First-principles data

At the transition-state theory on r2SCAN+rVV10 level, the reaction O-H* + SnCl4 → O-SnCl3* + HCl on amorphous SiO2 with 4.1 OH/nm² (1.45 nm² supercell, gas pressure 10 Pa) (remark: not checked against measurements; one patch of a glass that a learned potential made; the slab has a lower form) shows a −kB d ln k_des/d(1/T) of the gaseous product at 250 °C of 0.29 eV, a log10(A_des / s⁻¹) for the gaseous product at 250 °C of 15.2 and a log10 of the rate coefficient for desorption of the gaseous product in s⁻¹ at 250 °C of 12.5.
At the transition-state theory on ωB97M-V//r2SCAN+rVV10 level, the reaction [CHO2]* + HfCl4 → Cl* + [CHO2]HfCl3 at a full inhibitor layer of HCOOH (bound by HCOOH + NH2* → CHO2* + NH3; 4.3 per nm²), less one molecule per cell, on amorphous Si3N4 surface with 4.3 NH2 nm⁻² and 4.3 NH nm⁻² (1.16 nm² supercell, gas pressure 10 Pa) (remark: not checked against measurements; its edge-sharing tetrahedra may be unusually reactive; one patch of a glass that a learned potential made; the slab has a lower form; with estimated vibrations) shows a −kB d ln k_des/d(1/T) of the gaseous product at 250 °C of 1.34 eV and a log10 of the rate coefficient for desorption of the gaseous product in s⁻¹ at 250 °C of 5.9.
According to transition-state theory on ωB97M-V//r2SCAN+rVV10, the reaction O-H* + Hf(OtBu)4 → O-Hf(OtBu)3* + tBuOH (Hf(OtBu)4 = tetrakis(tert-butoxo)hafnium) at a full inhibitor layer of butylphosphonic acid (bound by BuPO3H2 + OH* → PC4H10O3* + H2O; 3.3 per nm²), less one molecule per cell, on amorphous HfO2 with 6.7 OH per nm² (1.19 nm² cell, gas at 10 Pa) (remark: not checked against measurements; a surface atom is drawn up, over an unknown barrier; one patch of a glass that a learned potential made; the separated products may be too high; with estimated vibrations) has a −kB d ln k_des/d(1/T) of the gaseous product at 250 °C of 0.80 eV and a log10 of the rate coefficient for desorption of the gaseous product in s⁻¹ at 250 °C of 11.4.